Formula	Symmetry	Case	Theory	Remark	Surface energy [J/m²]	observed
VMnC	I-4m2	(100) surface, 7.9 Å film	PW91	doubtful: it includes the strain energy of another functional's geometry	2.02	-
hexagonal Gd₂O₃(0001) slab	-	5.8 Å thick	MACE-MPA-0 (machine-learned potential)	-	0.79	-
ilmenite-type MgSnO₃(0001) slab	R-3	14.3 Å thick	BLYP+D3(BJ)	doubtful: it includes the strain energy of another functional's geometry	1.59	-
scandium gallium zinc oxide (ScGaZnO₄)	R3m	(11-20) facet, 6.5 Å thick	DFT-PBEsol	-	1.11	-
GaAlNP(11-20) slab	P3m1	6.9 Å thick	RPBE	doubtful: it includes the strain energy of another functional's geometry	0.12	-
MoRuNi intermetallic	C2/m	(001) facet, 12.0 Å thick	WC	doubtful: it includes the strain energy of another functional's geometry	3.26	-
Ta₂CSe(010) slab	Imm2	4.8 Å thick	DFT-PBEsol	-	2.33	-
TeO2	P43212	(101) surface, 8.1 Å film	MACE-MPA-0 (machine-learned potential)	-	0.31	-
orthorhombic perovskite LaScO₃(001) slab	-	5.6 Å thick	DFT-PBE	doubtful: it includes the strain energy of another functional's geometry	1.06	-
Cd₅SSe₄(100) slab	Imm2	6.5 Å thick	DFT-r2SCAN	-	0.41	-
hafnium titanium oxide (HfTiO₄)	C2/m	(100) facet, 10.1 Å thick	SevenNet-0+D3(BJ) (machine-learned potential)	-	1.17	-
AuCuSn₂ intermetallic	Pnnm	(100) facet, 10.5 Å thick	MACE-MPA-0 (machine-learned potential)	-	0.74	-
rock-salt SnAs(001) slab	Fm-3m	8.6 Å thick	MACE-MPA-0 (machine-learned potential)	-	0.39	-
wurtzite AlN	P63mc	(10-10) surface, 8.1 Å film	DFT-PBEsol	doubtful: it includes the strain energy of another functional's geometry	2.28	-
strontium silver oxide (Sr₂AgO₄)	I4/mmm	(001) facet, 6.2 Å thick	DFT (LDA)	doubtful: it includes the strain energy of another functional's geometry	0.89	-
face-centered cubic Ru(111) slab	-	19.8 Å thick	WC	doubtful: it includes the strain energy of another functional's geometry	2.65	-
indium gallium aluminum nitride (InGaAl₂N₄)	I-4	(100) facet, 11.4 Å thick	PET-OMat-S (machine-learned potential)	-	2.40	-
rock-salt HfC(110) slab	Fm-3m	6.5 Å thick	DFT-PBE	doubtful: it includes the strain energy of another functional's geometry	3.70	HfC (phase not stated): mean surface energy 2.13 J/m² (1723 K, multiphase equilibrium)
barium calcium gallium phosphide (BaCaGa₄P₄)	P-3m1	(11-20) facet, 5.9 Å thick	DFT-r2SCAN	doubtful: it includes the strain energy of another functional's geometry	0.88	-
iron cobalt nitride (FeCoN)	Pmn2₁	(100) facet, 7.0 Å thick	PET-OMat-S (machine-learned potential)	-	1.63	-
tantalum niobium carbide (TaNbC)	P3m1	(11-20) facet, 4.7 Å thick	PET-OMat-S (machine-learned potential)	-	3.05	-
zirconium nitride (Zr₂N)	P4₂/mnm	(001) facet, 6.6 Å thick	vdW-DF-cx	doubtful: it includes the strain energy of another functional's geometry	2.55	-
hafnium platinum germanide (HfPtGe₂)	Pmn2₁	(100) facet, 3.8 Å thick	BLYP	doubtful: it includes the strain energy of another functional's geometry	0.67	-
In₂GaNSb₂(100) slab	I-4m2	6.1 Å thick	DFT-PBEsol	doubtful: the cell's symmetry or starting geometry may have kept it from a lower structure	0.50	-